With harmonic transition-state theory on rev-vdW-DF2, we obtain for CH3CH2I* → C2H5* + I* on Ru(0001) at a DMPD precoverage of 1.3 nm⁻² (1.59 nm² cell, dmpd: 2,4-dimethylpentadienyl) (remark: this method missed its lab check on clean surfaces' barriers; any barrier to entering the layer is left out; further bonds break past the saddle) a log10 of the unblocked reaction probability per gas-surface encounter at 300 °C (no blocking by the layer) of 0.0.

Calculations on HCOOH* → COOH* + H* on Mo(110) already carrying 2.9 × 10¹⁴ (CH3)3CN/cm² (surface cell area 1.75 nm²) with harmonic transition-state theory on optB88-vdW//rev-vdW-DF2 (remark: the same calculation in rev-vdW-DF2 missed its lab check on clean surfaces' barriers; any barrier to entering the layer is left out) yield a log10 of the unblocked reaction probability per gas-surface encounter at 300 °C (no blocking by the layer) of 0.0.